Q: What does r²SCAN+rVV10 give for an ultrathin sheet of MoVPtSe6 in Cm (1 monolayer)?
A: The vacuum work function is 5.6 eV.

Q: What does HISS give for a slab cut parallel to the (101) plane of Ti2La3N6 (≈8-Å-thick layer, indices in the ordered crystal's lattice basis)?
A: The calculated E_gap is 0.0 eV.

Task: estimate the GGA-PBEsol result for a GeSi4(001) slab in I41/amd (H-terminated 13.7 Å slab).
Answer: electron affinity (EA) 4.0 eV

Q: What does HSE give for a SnIn3(111) slab in Pm-3m (thickness t = 8.1 Å) (remark: doubtful)?
A: The vacuum work function is 3.9 eV.

Task: estimate the HISS result for the (110) surface of Hf2Ru in P4/mmm (6.8 Å film).
Answer: vacuum work function 4.2 eV

Task: estimate the PET-OMAD-S (machine-learned potential) result for the (11-20) surface of SrAgCu in P-6m2 (13.4 Å film).
Answer: surface energy per unit area 0.8 J/m²

Task: estimate the PET-OMat-S+D3(BJ) (machine-learned potential) result for Ba2SnBi2 in C2/m.
Answer: mean atomic volume 39 Å³ per atom

Q: What does SOGGA give for NpAl4 in Imma (remark: not the ground state)?
A: The mean density of states in a window of roughly ±0.2 eV centred on E_F is 1.707 states/eV per atom, the spin polarisation in the vicinity of the Fermi level is 77.19 % and the maximum local spin moment is 3.606 μB.

Q: What does DD-r²SCANH give for HgMgSeTe in Pmm2?
A: The calculated largest spacing between adjacent energy levels near the Fermi level is 1.514 eV and the calculated E_gap (HOMO-LUMO) is 1.514 eV.

Q: What does GGA-PBEsol give for a neutral Sn vacancy in SnSc2MgN4 in Pmm2 (32-atom supercell) (remark: doubtful: the moment doesn't fit the electron count, so bands are partly filled on this k-mesh)?
A: The total spin moment m_s of the cell is 3.457 μB and the maximum local spin moment is 0.857 μB.

Task: estimate the r²SCAN result for a neutral Ti vacancy in NbTaTi2C4 in Pmmm (32-atom supercell).
Answer: average nearest-neighbor outward relaxation at the defect site 0.084 angstrom and maximum host-atom displacement 0.090 angstrom

Task: estimate the r²SCAN result for a neutral P vacancy (site 1 of 2) in Al5P3Sb2 in Imm2 (50-atom cell, from the pure elements).
Answer: E_f 4.1 eV

Q: What does HSE give for NdO2 in C2/m?
A: The maximum local spin moment is 2.889 μB.

Q: What does optB88-vdW give for a Sc7Ge2Te2(010) slab in Imm2 (thickness t = 20.6 Å) (remark: doubtful: it includes the strain energy of another functional's geometry)?
A: The surface energy per unit area is 1.5 J/m².

Task: estimate the HSE06+D3(BJ) result for Al replacing Ga in GaIn5TeSe5 in P3m1 (1/4 substitution).
Answer: calculated largest spacing between adjacent energy levels near the Fermi level 0.958 eV and calculated E_gap (HOMO-LUMO) 0.958 eV

Q: What does r²SCAN give for Ni9PtCo2 in P-3m1?
A: The net magnetic moment μ is 0.9 μ_B/atom.

Task: estimate the GGA-PBEsol result for a Ni4Ir(101) slab in I4/m (thickness t = 9.0 Å).
Answer: mean distance to the closest neighbouring atom 2.419 angstrom, slab thickness between the outermost nuclei 8.047 angstrom and separation of the closest pair of atoms 2.376 angstrom

Task: estimate the optPBE-vdW result for an In5Pt(110) slab in I4/mcm (thickness t = 10.5 Å) (remark: doubtful: it includes the strain energy of another functional's geometry).
Answer: surface energy per unit area 0.5 J/m²

Task: estimate the r²SCAN result for Ta replacing In in B2 InPd (1/16 substitution).
Answer: substitutional energy 1.3 eV

Q: What does WC give for the (001) surface of Zn2ZrF8 in C2/m (8.5 Å film)?
A: The ionization potential is 8.2 eV.

Task: estimate the r²SCAN result for K2CsBr3 in I4/mmm.
Answer: G_Hill 6.77 GPa, Young's modulus (Voigt–Reuss–Hill average) 17.47 GPa, elastic stiffness coefficient c11 22.29 GPa, elastic stiffness coefficient c12 14.96 GPa, elastic stiffness coefficient c13 4.13 GPa and elastic stiffness coefficient c33 33.36 GPa

Task: estimate the r²SCAN+rVV10 result for an ultrathin sheet of HgCa2I4 in R-3m (1 monolayer).
Answer: harmonic average of the effective mass of holes over crystal directions 3.205 m0

Task: estimate the r²SCAN result for GaLuC in P21/m.
Answer: compression modulus 116 GPa

Task: estimate the HSE result for a Ru5Y6Mg(001) slab in Immm (thickness t = 21.6 Å).
Answer: calculated E_gap 0.0 eV

Task: estimate the GGA-PBEsol result for CdKFBrCl in Pm.
Answer: excess enthalpy over a mechanical mixture of P21/m KCdFCl2 and P21/m KCdFBr2 2.034 meV per atom

Q: What does r²SCAN+D4 give for Cl replacing N (site 2 of 2) in Al8C3N4 in R-3m (1/12 substitution)?
A: The mean density of states in a window of roughly ±0.4 eV centred on E_F is 0.102 states/eV per atom.

Q: What does mBEEF give for a neutral Te vacancy (site 2 of 3) in Ti5Te8 in C2/m (26-atom supercell)?
A: The mean density of states in a window of roughly ±0.4 eV centred on E_F is 0.826 states/eV per atom.

Task: estimate the HSE06+D3 result for an ultrathin sheet of ZrHf2S3Se3 in P31m (N = 3 layers).
Answer: calculated smallest valence-to-conduction band gap at the same k-point 2.193 eV and harmonic average of the effective mass of holes over crystal directions 0.225 m0

Task: estimate the r²SCAN result for a neutral Ag-on-I antisite defect in AgBa2O6I in R-3 (40-atom supercell).
Answer: calculated E_gap (HOMO-LUMO) 0.000 eV

Q: What does HSE give for Ti replacing Bi (3-fold site) in pilsenite (Bi4Te3) (1/16 substitution) (remark: doubtful: the moment doesn't fit the electron count, so bands are partly filled on this k-mesh)?
A: The calculated E_gap (HOMO-LUMO) is 0.000 eV, the total spin moment m_s of the cell is 0.500 μB and the maximum local spin moment is 0.665 μB.

Task: estimate the optPBE-vdW result for N replacing O in Y4O in Pm-3m (1/8 substitution) (remark: doubtful: it includes the strain energy of another functional's geometry).
Answer: substitutional energy 2.9 eV

Task: estimate the r²SCAN result for ZrNH in F-43m.
Answer: calculated largest spacing between adjacent energy levels near the Fermi level 2.106 eV and calculated E_gap (HOMO-LUMO) 2.106 eV